| formula | case | theory | remark | result |
|---|---|---|---|---|
| the aqueous cleavage of the Ge-O bond of Ge(OH)3-OSi(OH)3 (a cluster model of SiGe's oxide) by HCl | 3 further explicit waters, etchant at 1 mol/L, its parts already together, associative path | PBE0-D3(BJ)/SMD//B3LYP-D4 | this method missed its lab check; the change with temperature is unreliable | log10 of the Eyring rate per bond in s⁻¹ (80 °C, 1 mol/L of preassociated etchant) 7.3 |
| CuAu-ordered Ga₀.₅Al₀.₅As | Ge(Ga) defect, alloy with an ordered atomic arrangement | r2SCAN with HSE06 band edges | a further charge may be stable; this method missed its lab check | highest stable charge 1 e; lowest stable charge 0.00 e |